[r2SCAN] PrOsSi (space group I41md) (remark: 4f moments left out): magnetization M = 0.00 μB/atom
[r2SCAN] YNi2(10-11) surface (space group P6/mmm): work function φ = 3.75 eV
[r2SCAN] TaNiSi (space group F-43m): elastic shear modulus = 81 GPa, Young's modulus = 215 GPa
[DD-RSH-CAM with spin-orbit coupling] WSeS (space group P-3m1): calculated DD-RSH-CAM direct–fundamental gap difference E_g,dir − E_g = 0.53 eV
[r2SCAN] Fe23B6 (space group Cmmm): heat of formation = -0.14 eV/atom
[RPBE] ScPtAu8(121) surface (space group P4/m) (remark: on (121), next to Au and Sc): RPBE energy barrier for O2 dissociation from the molecularly adsorbed state = 0.40 eV, RPBE dissociative adsorption energy of O2 (adjacent fragments) = -3.35 eV
[r2SCAN+rVV10] Ca4Sb2Te(112) surface (space group I-42d): specific surface energy = 0.78 J m-2
[r2SCAN] sodium lutetium tungstate (space group I-4): E_ST (electron) = 0.77 eV, electron polaron level below the CBM = 1.76 eV, W-centered electron polaron level depth = 1.76 eV